Ru (112̄2) GB with interstitial S (site 1) and a host vacancy (tight site)
functional: LDA (VASP, on a learned potential's structure)
ΔE_seg per defect: -1.62 eV
grain boundary excess energy: 0.772 J m⁻²

Mo Σ3(111) grain boundary with O at interstitial site 1 (2-fold supercell)
functional: PET-MAD (a learned potential, grain ang: 18, relaxed ang: 13)
ΔE_seg per defect: -2.15 eV
grain boundary expansion: 0.311 angstrom

Σ5(310) grain boundary in Mo with C at interstitial site 1 (2-fold supercell)
functional: PET-MAD (a learned potential, grain ang: 18, relaxed ang: 13)
ΔE_seg per defect: -2.30 eV
grain boundary expansion: 0.320 angstrom

Σ3(111) W GB with Cl inserted in cavity 1
functional: PET-MAD (a learned potential)
ΔE_seg per defect: -1.79 eV
grain boundary excess energy: 0.712 J m⁻²
grain boundary expansion: 0.825 angstrom

Ir Σ27(115) GB with P and H interstitials at sites 1 and 3 respectively
functional: DFT (r2SCAN)
ΔE_seg per defect: -1.93 eV
grain boundary excess energy: 0.0587 J m⁻²
grain boundary expansion: 0.711 angstrom
resistance-area product: 0.5913 fΩ m²

a Σ5(210) grain boundary in Ir with S for its tight atom
functional: PET-MAD (a learned potential)
ΔE_seg per defect: -0.565 eV
grain boundary expansion: 1.62 angstrom

a Σ3(111) grain boundary in W with S for its tight atom
functional: DFT (r2SCAN)
ΔE_seg per defect: -3.22 eV
grain boundary excess energy: -0.35 J m⁻²
grain boundary expansion: 0.917 angstrom
resistance-area product: 1.727 fΩ m²

a Σ5(310) grain boundary in W with Si for its roomy atom
functional: PET-MAD (a learned potential)
ΔE_seg per defect: -1.14 eV
grain boundary expansion: 1.17 angstrom

C-decorated Ru (112̄2) grain boundary (interstitial site 2 + loose substitutional site)
functional: PET-MAD (a learned potential)
ΔE_seg per defect: 0.189 eV
grain boundary excess energy: 0.79 J m⁻²
grain boundary expansion: 0.710 angstrom

Cu Σ9(221) GB + C_i (site 1, 2× cell)
functional: PET-MAD (a learned potential)
ΔE_seg per defect: -0.759 eV
grain boundary expansion: 0.356 angstrom

Σ13(510) tungsten grain boundary with S substituted at the spacious site and one B atom in interstitial void 1
functional: PET-MAD (a learned potential)
ΔE_seg per defect: -2.55 eV
grain boundary expansion: 1.22 angstrom

Σ11(113) grain boundary in rhodium with phosphorus replacing the host atom at the small-volume site
functional: PET-MAD (a learned potential)
ΔE_seg per defect: -1.10 eV
grain boundary excess energy: -1.04 J m⁻²
grain boundary expansion: 1.13 angstrom